Within DD-PBE0, Cl6InTl2Y (R3) is found to have a calculated E_gap of 5.14 eV.

Measurements on unstrained MoB (β, Cmcm) find a band gap of 0 eV (metallic, no gap). beta-MoB (Cmcm) (+1% biaxial strain in the (010) plane, other dimensions held) was studied in LDA, where its calculated E_gap equals 0.00 eV.

Within SCAN, BiCl6CsCu2 (R-3) (at 1 GPa) is found to have a calculated E_gap of 2.25 eV.

HfS2Te2V (P-6m2) (on the lattice of HfMoS2Te2) was studied in rVV10, where its calculated E_gap equals 0.00 eV.

Within BEEF-vdW, HfSn2PtS8 (C2/m) (-1.5% biaxial strain in the (100) plane) is found to have a calculated E_gap of 0.79 eV.

BaFeO3 (Pm-3m) was studied in LDA+U, where its calculated E_gap equals 0.00 eV.

Within HSE06, BaCaF2 (R-3m) is found to have a calculated E_gap of 0.00 eV.

Within AM05, CuGeY (P6_3mc) is found to have a calculated E_gap of 0.00 eV.